Simulation summary

Ac<sub>2</sub>LaNa<sub>3</sub>Te<sub>6</sub> (space group C2/m, #12) was studied in DFT (r2SCAN), where its static relative permittivity equals 13.9. Within DFT (r2SCAN), ferroelectric LiTaO3 (space group R3c) (remark: doubtful: two programs disagree under PBEsol) is found to have a static relative permittivity of 37.5. In the lab, it shows a static permittivity of 44 (single crystal, SAW substrate). Within DFT (r2SCAN), LaO<sub>10</sub>Pd<sub>4</sub>Y<sub>3</sub> (space group Pm, #6) is found to have a static relative permittivity of 17.6. Within DFT (r2SCAN), AlInSe<sub>2</sub>SrTe<sub>2</sub> (space group Pnc2, #30) is found to have a static relative permittivity of 10.9.